Calculated properties

## copper cadmium tin sulfide (Cu4CdSnS6) [P2/m]
PBEsol results
ρ: 5.665 g/cm³
mean nearest-neighbour (NN) spacing: 2.407 angstrom
unit cell dimension a: 6.650 angstrom
length of lattice vector b: 3.456 angstrom
length of lattice vector c: 8.692 angstrom
lattice angle β of the conventional cell: 96.11 degrees

## scandium iron tin germanide (Sc2FeSn4Ge2) [I4/mmm]
LDA results
remark: doubtful: it includes the strain energy of another functional's geometry
formation enthalpy: -0.2 eV per atom

## C6H5AsO3 [P21/m], at 1 GPa
TPSS results
calculated bandgap energy: 2.3 eV

## CoPt4Ni2Cu intermetallic [P4mm]
optB86b-vdW results
net magnetization: 0.5 μB per atom

## ordered ZnS0.6Se0.4 [R3m], -0.75% uniaxial strain along [0001]
PBEsol results
calculated bandgap energy: 1.4 eV

## cobalt gallium germanide (CoGaGe) [P4/nmm], +2.4% biaxial strain in the (001) plane
PBEsol results
remark: doubtful
strain-induced change in total energy: 11.46 meV/atom

## Sc2Au2Cd3 intermetallic [R-3m]
r2SCAN results
unit cell dimension a: 4.813 angstrom
length of lattice vector c: 21.59 angstrom
ρ: 9.443 g/cm³
mean nearest-neighbour (NN) spacing: 2.799 angstrom
shortest Cd–X distance (X in the first shell): 2.772 angstrom
longest Cd–neighbour distance in the first coordination sphere: 3.213 angstrom

## Pd2CuSn4 intermetallic [C2/m]
r2SCAN results
electronic density of states near the Fermi level (within about 0.2 eV): 0.314 states/eV per atom

## InGeSb [Cm]
PET-MAD-S 1.6 (machine-learned potential) results
bulk modulus K: 49 GPa

## Sc4CSeS2 [Imma], Imma order with 46% unlike pairs
r2SCAN results
electronic density of states near the Fermi level (within about 0.4 eV): 0.322 states/eV per atom
configurational energy (Cmmm ordering taken as zero): 61.26 meV/atom

## tungsten titanium molybdenum telluride (W2TiMoTe8) [Pmm2]
HSE06 results
calculated bandgap energy: 0.0 eV

## magnesium titanium tin oxide (Mg4TiSnO8) [P-1], -1.5% biaxial strain in the (001) plane
mBEEF results
calculated minimum vertical band gap: 3.223 eV